| formula | symmetry | system | functional | remark | result |
|---|---|---|---|---|---|
| nickel silicide (NiSi2) | Fm-3m | randomly distributed Ni_Si substitutional defects, 12.1 per 100 lattice sites, or 18% of the Si sites, atoms at rest, averaged over directions | LDA + Kubo-Greenwood on PBEsol geometries | not checked against measurements | residual resistivity 64.6 μΩ cm; residual resistivity per defect concentration 5.3 μΩ cm per % of sites |
| gas-phase dissociation SbH2(iPr)⁺ → SbH(iPr)⁺ (rearranged) + H | - | - | ωB97M-V//ωB97X-D3(BJ) | not checked against measurements | dissociation energy at 0 K 2.04 eV |
| a shorted capacitor of polar (Pca21) Hf0.5Zr0.5O2 (111) between Ru(0001) electrodes | - | 6 cation planes thick, ordered alloy, hcp Ru strained to fit the film, abrupt single-domain model, polarization counted from cubic fluorite, with Si in place of all the outermost cations at its top interface | PBEsol on r2SCAN+rVV10 geometries | not checked against measurements | difference between the polarities in the two interfaces' mean electron barrier (polarized up minus down) 0.25 eV; energy difference between the polarities (polarized up minus down) -0.08 J/m² |
| nonpolar Pbcn phase of HfO2 with 6.25% of the cations replaced by La, 6.25% by Sc and 3.12% of the O atoms removed for charge neutrality | - | stress-free, one quasi-random Hf28La2Sc2O62 cell | r2SCAN+rVV10 | not checked against measurements | shortest edge of the pseudocubic cell 4.952 Å; middle edge of the pseudocubic cell 5.217 Å; longest edge of the pseudocubic cell 5.657 Å |
| dissociative electron capture by Rh(NH2) to form Rh + NH2⁻ in the gas phase | - | - | PBE0-D3(BJ)//ωB97X-D3(BJ) | not checked against measurements; a ground state's spin is unsure; an atom's spin-orbit lowering may be too small | thermochemical threshold energy at 0 K 1.96 eV |
| one Cs atom on free-standing monolayer 1H-NbS2 with one S vacancy in the upper face | - | where it lands from above, in a periodic sheet of 47 atoms | rev-vdW-DF2 | - | work function (on the atom's side) 4.75 eV |
| amorphous SiO2 with 4.1 OH per nm² | - | reaction O-H* + O-Si(SiCl3)Cl2* → (O)2Si(SiCl3)Cl* + HCl (later ligand exchange; following O-H* + Si2Cl6 → O-Si(SiCl3)Cl2* + HCl; the grafted Si is bonded to one O of the surface; SiCl3 = trichlorosilyl), 1.45 nm² cell | r2SCAN+rVV10 | may be largely strain; one patch of a glass that a learned potential made | zero-point correction to the reaction energy (to the separated products) -0.13 eV |
| monoclinic ZrO2 | - | N substitutional on O (N(O)), charge -1, on the O site with 4 Zr at 2.15 to 2.27 Å | r2SCAN | such values missed their lab check, which had only other elements | initial-state Zr 3d binding-energy shift from the perfect crystal (mean over 2 atoms 2.1 Å from the defect's centre) -0.52 eV; initial-state Zr 3d binding-energy shift from the perfect crystal (one atom 2.2 Å from the defect's centre, the lower in value of 2 sorts there) -0.47 eV; initial-state Zr 3d binding-energy shift from the perfect crystal (one atom 2.2 Å from the defect's centre, the higher in value of 2 sorts there) -0.37 eV; initial-state Zr 3d binding-energy shift from the perfect crystal (one atom 4.5 Å from the defect's centre) -0.25 eV |
| H-terminated Si(001)-(2×1) with one subsurface Ga atom directly below the reaction site | - | reaction H* + H* → H2(g) (recombinative desorption) at neighbouring atoms of two dimers in one row (Si-H and Si-H), 2.36 nm² cell | HSE06-D3(BJ)//r2SCAN+rVV10 | not checked against measurements | desorption energy of the gaseous product 0.08 eV |
| P42/nmc-phase ZrO2 with 12.5% Y and 6.25% Ti cation substitution, compensated by vacancies on 3.12% of the O sites | - | stress-free, one quasi-random Zr26Y4Ti2O62 cell | r2SCAN | not checked against measurements; the tetragonal cell is distorted, and is tetragonal only on average; the cell is held, and may deform if free | mean optical permittivity 4.99 |
| process e⁻ + Pt(PF3) → Pt⁻ + PF3 (DEA, gas phase) | - | - | ωB97M-V//ωB97X-D3(BJ) | not checked against measurements; includes a large, rough spin-orbit shift | thermochemical threshold energy at 0 K 0.88 eV |
| β-Si3N4(0001) with 6.0 NH2 and 6.0 NH per nm² | - | etch step (*N)2(*NH)Si(CH3) + HF(g) → (*N)2SiF(CH3)···*NH2 (HF adding across the Si-N back bond (to *NH)), 1.50 nm² cell | transition-state theory on HSE06-D3(BJ)//r2SCAN+rVV10 with a CCSD(T) cluster correction | r2SCAN+rVV10 missed its lab check on barriers; a higher saddle may lie on the way | log10 of the rate of crossing the barrier in s⁻¹ (from the gas at 1 Torr, per free site, 250 °C) -7.0; log10 of the rate of crossing the barrier in s⁻¹ (from the gas at 1 Torr, per free site, 600 °C) -3.2; log10 of the rate constant of crossing the barrier in s⁻¹ (from the adsorbed state, 25 °C) -15.6; log10 of the rate constant of crossing the barrier in s⁻¹ (from the adsorbed state, 250 °C) -3.6; log10 of the rate constant of crossing the barrier in s⁻¹ (from the adsorbed state, 600 °C) 2.8 |
| NiAl intermetallic | Pm-3m | interstitial N diffusion | RPBE on rescaled r2SCAN geometries | not checked against measurements | migration barrier for diffusion in three dimensions (without zero-point energy) 0.34 eV; migration barrier for diffusion in three dimensions (with zero-point energy from r2SCAN) 0.33 eV |
| substitutional N on the O site in amorphous In-Ga-O (In:Ga = 1:5) | - | charge +1, as N bonded to an O, with O bonded to Ga at 1.86 Å, Ga at 1.97 Å, and N bonded to Ga at 2.00 Å, Ga at 2.01 Å, Ga at 2.12 Å | r2SCAN | a learned potential made the glass | O-N bond length 1.516 Å; highest harmonic wavenumber of the defect's atoms, with the host held 812 cm-1; Bader charge of that O -0.94 e; Bader charge of that N -0.91 e |
| amorphous InGaZnO4 of low density (5.53 g/cm³) | - | In atom (bonded to 5 O; to 4 O without the defect; 2.72 Å from the defect) at an O vacancy holding one H (charge -1; as H on metal; the missing O was bonded to 4 In; nearest metals In at 1.9 Å, In at 2.0 Å, In at 2.5 Å, In at 2.7 Å and Ga at 3.6 Å) | HSE06 on r2SCAN geometries | such values missed their lab check, which had only other elements; a learned potential made the glass; metals trap two of the electrons, and in HSE06 such forms are almost never as stable as charge +1; includes a lasting rearrangement of the glass; the sign means little, as η is near 1 | quadrupole coupling C_Q of ¹¹⁵In 181 MHz |
| wurtzite AlN | P63mc | interstitial O, charge -1, spin 1/2, about Cs symmetry, nucleus: Al with 4 N at 1.84 to 1.89 Å, 3.68 Å from the atom with the most spin, mean of 2 alike | PBEsol on HSE06 geometries | this charge is never the stable one; the isotropic part lacks core polarization | isotropic ²⁷Al hyperfine coupling a 3.03 MHz; axial ²⁷Al hyperfine coupling b (A∥ = a + 2b) 1.26 MHz |
| surface reaction Rh(C2H5)F_ads → Rh(C2H5)_ads + F_ads on RhAl(110), Al/Rh termination | - | - | r2SCAN+rVV10//rev-vdW-DF2 | this method puts whole depositions too far uphill | reaction energy (each species adsorbed separately) -0.32 eV |
| titanium nitride (TiN) | Fm-3m | Si diffusion via vacancies, on N's site, paired with a vacancy of N, rich limits set by the pure elements or spontaneous vacancies, ignoring other compounds | optB86b-vdW on r2SCAN geometries | the same calculation in r2SCAN missed its lab check; diffusion in real samples may be far faster | activation energy of diffusion with equilibrium vacancies (Ti-rich) 2.58 eV; activation energy of diffusion with equilibrium vacancies (N-rich) 5.09 eV |
| hydroxylated monoclinic HfO2(-111), with 2.3 terminal OH, 2.3 bridging OH and 2.3 H2O per nm² | - | reaction O-H* + SiMe3(NMe2) → O-SiMe3* + HNMe2 (first ligand exchange), 1.31 nm² cell | RPBE//r2SCAN+rVV10 | not checked against measurements | adsorption energy before reaction (negative if bound) 0.49 eV; reaction energy (from the separated reactants to the separated products) -0.19 eV; reaction energy (from the separated reactants to the separated products, at the best site found) -0.23 eV |
| the aqueous cleavage of the Si-N bond of Si(NH2)3-NHSiH3 (a cluster model of silicon nitride) by water (helped by NH4⁺) | - | 3 further explicit waters, etchant at 1 mol/L, associative path | PBE0-D3(BJ)/SMD//B3LYP-D4 | this method missed its lab check | Gibbs energy of the reactant complex relative to the separated reactants (25 °C) 4.2 kJ/mol; Gibbs energy of the first transition state relative to the separated reactants (Si-O forms and H transfer, 25 °C) 40.5 kJ/mol; Gibbs energy of the first intermediate relative to the separated reactants (adduct, 25 °C) -11.4 kJ/mol; Gibbs energy of the second transition state relative to the separated reactants (H transfer, 25 °C) -5.9 kJ/mol; Gibbs energy of the second intermediate relative to the separated reactants (adduct, 25 °C) -31.0 kJ/mol; Gibbs energy of the third intermediate relative to the separated reactants (adduct, 25 °C) -26.4 kJ/mol |
| wurtzite Al0.67Sc0.33N with La on 16.7% of the cation sites | - | (0001) film at 0% biaxial strain, one quasi-random Al24Sc16La8N48 cell | r2SCAN+rVV10 | - | effective coordination number of N 3.4; mean bond length of N 1.990 Å |
| gaseous TiCl3(NC4H8)⁻ | - | doublet, anion of: trichloro(pyrrolidino)titanium | ωB97X-D3(BJ) | - | Ti-Cl distance (center to ligand) 2.327 Å; Ti-N distance 1.899 Å; smallest Cl-Ti-Cl angle 110 degrees; largest Cl-Ti-Cl angle 113 degrees; smallest Cl-Ti-N angle 101 degrees; largest Cl-Ti-N angle 110 degrees |
| gaseous methylaluminium (AlMe) | - | C atom (bonded to 3 H and Al), isolated molecule | PBEsol ΔSCF on r2SCAN+rVV10 geometries | its lab check passed, but lacked some of these elements | core-level C 1s binding energy (from the vacuum level, calibrated to one measured line) 289.48 eV; core-level C 1s binding-energy shift (relative to C bonded to 4 H in gaseous CH4) -1.36 eV |
| bare Co(0001) | - | ordered monolayer of the sulfonic acid C12H26O3S (R-SO3H → RSO3* + ½ H2, R = dodecyl), 4.76 molecules per nm², 1 per cell | r2SCAN+rVV10 on rev-vdW-DF2 geometries | this kind of calculation missed its lab check; such changes were mostly too negative | change in work function on coating -0.78 eV |
| CH2CHCHC adsorbed on W(110) | - | - | RPBE//rev-vdW-DF2 | the same calculation in rev-vdW-DF2 missed its lab check | formation energy (against CH4(g) and H2(g)) 3.75 eV |
| gas-phase proton-transfer reaction IrCl(CO)3 + N2H4 → Ir(NH2NH)(CO)3 + HCl | - | - | ωB97X-D3(BJ) | - | Ir-N distance (new bond in the first product) 1.97 Å; Ir-N Mayer bond order (new bond in the first product) 0.82; Hirshfeld charge on the Ir in the first product 0.01 e; H-Cl distance (new bond in the second product) 1.28 Å; H-Cl Mayer bond order (new bond in the second product) 0.99 |
| 4H-SiC | P63mc | Mg on Si's site, 4H polytype, charge -1, spin 1/2, on the quasi-cubic site of Si, about Cs symmetry, nucleus: Si with 4 C at 1.86 to 1.89 Å, 1.86 Å from the atom with the most spin | HSE06 | - | net spin on the atom (in its Voronoi cell) 0.004 electrons; net s spin on the atom (in its PAW sphere) -0.003 electrons; net p spin on the atom (in its PAW sphere) -0.008 electrons; net d spin on the atom (in its PAW sphere) 0.010 electrons |
| amorphous indium gallium zinc oxide with an atomic ratio of In:Ga:Zn = 5:1:3 | - | O atom (bonded to 4 In at 2.14 to 2.20 Å), defect-free, quenched sample 3 | LAK on r2SCAN geometries | such values missed their lab check; a learned potential made the glass | quadrupole coupling C_Q of ¹⁷O 0.99 MHz |
| In-doped wurtzite AlN with In on 16.7% of cation sites | - | (0001) film at -2% biaxial strain, one quasi-random Al40In8N48 cell, lowest unconstrained path found for polarization reversal in 48 formula units | r2SCAN+rVV10 | - | volume per cation site (at the transition state) 22.01 Å³; c/a ratio (at the transition state) 1.692; calculated band gap (at the transition state) 3.0 eV |
| gaseous IrOCl3⁻ | - | doublet, anion of: trichlorooxoiridium | PBE0-D3(BJ)//ωB97X-D3(BJ) | a ground state's spin is unsure | electronic energy of the quartet relative to the doublet 0.00 eV |
| gas-phase dissociative electron attachment e⁻ + Mo(vinyl)F5 → Mo(vinyl)F4⁻ + F | - | - | B2GP-PLYP-D3(BJ)//ωB97X-D3(BJ) | not checked against measurements | thermochemical threshold energy at 0 K 0.35 eV |
| gas-phase dissociation MoCp2Cl⁺ → MoCp2 + Cl⁺ | - | - | ωB97M-V//ωB97X-D3(BJ) | not checked against measurements; a ground state's spin is unsure | dissociation energy at 0 K 10.19 eV |